With r2SCAN+rVV10, we obtain for orthorhombic potassium palladium arsenide K2PdAs2(110) surface (Cmcm) a surface energy of 0.36 J/m2.
With r2SCAN meta-GGA, we obtain for the (110) surface of TbNiGe2 (Cmcm) (no spin) a surface energy of 1.21 J/m2.
Calculations on the (100) surface of Na6MgZr3Si2O8(PO4)4 (P1) with r2SCAN+rVV10 yield a surface energy of 0.97 J/m2.
With r2SCAN meta-GGA, we obtain for rhombohedral cadmium gallium tin oxide CdGa2SnO6(0001) surface (R3) (remark: may be polar) a surface energy of 1.37 J/m2.
Calculations on the (114) surface of VFe2B4 (Immm) with r2SCAN meta-GGA yield a surface energy of 2.59 J/m2.
Calculations on a (001) slab of monoclinic monocalcium aluminate (CaAl2O4) (P21/m) with r2SCAN meta-GGA yield a surface energy of 1.29 J/m2.
With r2SCAN meta-GGA, we obtain for monoclinic Cd3O2S(101) surface (Cc) a surface energy of 0.67 J/m2.
With r2SCAN meta-GGA, we obtain for orthorhombic yttrium aluminum hydride Y2AlH2(041) surface (Cmcm) a surface energy of 1.02 J/m2.
Calculations on triclinic Ca7AuO16(100) surface (P1) with DFT (PBEsol) yield a surface energy of 0.48 J/m2.
With r2SCAN meta-GGA, we obtain for the (10-11) surface of Zr2TiN (P63/mmc) a surface energy of 1.75 J/m2.
Calculations on the (301) surface of Nb4WSi3 (I4/mcm) with r2SCAN meta-GGA yield a surface energy of 2.62 J/m2.
With r2SCAN+rVV10, we obtain for a (041) slab of orthorhombic ScCuIn2 intermetallic (Cmcm) a surface energy of 1.14 J/m2.
Calculations on cubic Ti3SbH(221) surface (Pm-3m) with DFT (PBEsol) yield a surface energy of 1.71 J/m2.
With r2SCAN meta-GGA, we obtain for tetragonal titanium tantalum nitride TiTaN2(210) surface (P4/mmm) a surface energy of 1.78 J/m2.
With r2SCAN meta-GGA, we obtain for hexagonal calcium yttrium copper arsenide CaYCuAs2(10-12) surface (P63mc) a surface energy of 1.13 J/m2.
With r2SCAN+U, we obtain for the (0001) surface of BaAg2MnV2O8 (P-3) a surface energy of 0.63 J/m2.
With r2SCAN meta-GGA, we obtain for monoclinic strontium platinum arsenide SrPt2As2(101) surface (P21/c) a surface energy of 0.70 J/m2.
Calculations on the (10-2) surface of As4S5 (P21/m) with r2SCAN+rVV10 yield a surface energy of 0.18 J/m2.
With r2SCAN meta-GGA, we obtain for cubic zinc manganese iron oxide ZnMnFe4O8(100) surface (F-43m) (remark: may be polar) a surface energy of 1.24 J/m2.
With r2SCAN+rVV10, we obtain for orthorhombic lanthanum ytterbium selenide LaYbSe3(131) surface (Cmcm) a surface energy of 0.73 J/m2.
With r2SCAN meta-GGA, we obtain for a (110) slab of cubic Nb6RuZn intermetallic (Pm-3) a surface energy of 2.68 J/m2.
Calculations on cubic zirconium rhodium nitride Zr4Rh2N(110) surface (Fd-3m) with DFT (PBEsol) yield a surface energy of 2.18 J/m2.
With r2SCAN meta-GGA, we obtain for monoclinic Ni4Ge3Si(012) surface (P21/m) (no spin) a surface energy of 1.39 J/m2.
Calculations on a (110) slab of tetragonal Hf2Mn intermetallic (I4/mcm) with r2SCAN+rVV10 yield a surface energy of 2.17 J/m2.